According to the Bethe-Salpeter equation (on r²SCAN's bands, from G0W0's gap), KPN2 in I-42d has a calculated excitation energy of the lowest bright exciton (using the G0W0 quasiparticle gap) of 5.65 eV.

At the r²SCAN+rVV10 level, Pd2OCl2 in I41/amd shows a formation energy per atom of -0.6 eV/atom.

At the r²SCAN, of the electrons alone, at long wavelengths level, Hg3OCl in C2/c shows a refractive index n of 2.554 and a birefringence of 0.162.

At the r²SCAN, of the electrons alone, at long wavelengths level, LaPS4 in I41/acd shows a birefringence of 0.083 and a refractive index n of 2.290.